Computed values

Compound & Symmetry & Method & Theoretical density [g/cm3] & Energy above the convex hull of competing phases [meV atom⁻¹] & Cohesive energy [eV atom⁻¹] & Density of states at the Fermi level [per eV per atom] \\
\hline
ZrIrB & Pnma & DFT-r2SCAN & 11.86 & 159 & 7.16 & 0.38 \\